First-principles data

MACE-MPA-0 (machine-learned potential) gives Br1 Cl5 Mn1 Tl2 in I4mm a ΔE_f of -1.10 eV per atom.
rev-vdW-DF2 predicts that Au1 H1 Se1 in P-1 has a ΔE_f of 0.02 eV per atom.